Simulation summary

At the r2SCAN level, tetragonal double perovskite Sr<sub>2</sub>GaSbO<sub>6</sub> shows a Ga NQCC (absolute value) of 5.99 MHz, a highest ν<sub>NQR</sub>(Ga) of 3.00 MHz, an antimony electric field gradient (V<sub>zz</sub>) of 0.32 ×10²¹ V/m², an asymmetry parameter of the electric field gradient at Sb of 0.00, a Sb NQCC (absolute value) of 4.23 MHz and a highest ν<sub>NQR</sub>(Sb) of 1.27 MHz.